Simulation summary

* LaY [P63/mmc], at 4 GPa: PET-MAD-S 1.6 (machine-learned potential) enthalpy difference with respect to the P-6m2 structure 29.17 meV per atom
* LiInO2 (lithium indium oxide) [Pna21], at 4 GPa: MACE-MPA-0 (machine-learned potential) enthalpy difference with respect to the P-6m2 structure -23.24 meV per atom
* CoPt [Pm-3m], at 4 GPa: rSCAN (remark: doubtful: it includes the strain energy of another functional's geometry) enthalpy difference with respect to the P-6m2 structure 48.52 meV per atom